r²SCAN linear response, Monte Carlo predicts that fct CoPt (transition: Curie) has a Curie temperature by linear response of 1025 K. Experimentally, CoPt (phase not stated) has a Curie temperature of 500 °C, or 773 K.

r²SCAN linear response, Monte Carlo predicts that Fe12Rh in R-3 (transition: Curie) has a Curie temperature by linear response of 1649 K.